Simulation summary

[HSE06 hybrid DFT] quartz (SiO2) (#154), Mg at the Si position paired with C at the O position, charge 0, spin 1, about C1 symmetry, nucleus: O with 1 C at 1.35 Å, 1 Si at 1.69 Å and 1 Mg at 2.13 Å, 1.35 Å from the atom with the most spin (remark: the ground state is unsure): site-projected net spin of p character (PAW sphere) = 0.117 electrons
[HSE06 hybrid DFT] monoclinic HfO2, Co at the Hf position, charge +1, spin 1, about C1 symmetry, nucleus: O with 1 Co at 1.97 Å and 2 Hf at 2.36 to 2.37 Å, 1.97 Å from the atom with the most spin (remark: a lower, rearranged state exists; the ground state is unsure): site-projected net spin of p character (PAW sphere) = 0.700 electrons
[HSE06 hybrid DFT] ZnGaInO4 (#10), zinc–oxygen divacancy, Ga and Zn ordered in rows, charge +1, spin 1/2, on the O site with 2 Ga and 2 Zn at a mean 1.99 Å, about C1 symmetry, nucleus: O with 3 In at 2.21 to 2.22 Å, with the most spin: site-projected net spin of p character (PAW sphere) = 0.664 electrons